Simulation summary

Q: What does r2SCAN give for Co₂PtAl₃ [P4/mmm]?
A: The Co spin moment magnitude (with SOC) is 0.93 μB.

Q: What does r2SCAN give for Sr₄Zn₃Si₅ [P6̄m2]?
A: The interband contribution to ε2 at 0.5 eV is 9.3, the interband contribution to ε2 at 0.75 eV is 5.8, the interband contribution to ε2 at 1 eV is 6.4, the interband contribution to ε2 at 1.25 eV is 17, the interband contribution to ε2 at 1.5 eV is 14 and the interband contribution to ε2 at 2 eV is 13.

Task: estimate the HSE06 result for CoV(PO₄)₂ [P2₁/m].
Answer: computed band gap 2.14 eV

Q: What does r2SCAN give for ScMn₂Ni₉ [P4/mmm]?
A: The volume-normalized absorption cross section of a small nanosphere in water (400–700 nm) is 11 μm²/μm³ and the volume-normalized absorption cross section of a small nanosphere in water (700–1350 nm) is 5.2 μm²/μm³.